Simulation summary

BLYP predicts that a (001) slab of Cu (Fm-3m, #225) (thickness t = 3.6 Å) (remark: doubtful) has a vacuum work function of 4.36 eV. Experiment gives the (001) surface of Cu (Fm-3m) a work function of 4.59 eV (fcc, single crystal, (001) face).
DFT (PBEsol) predicts that a (110) slab of CsCl-type MgRh (Pm-3m, #221) (thickness t = 10.9 Å) has a vacuum work function of 4.37 eV.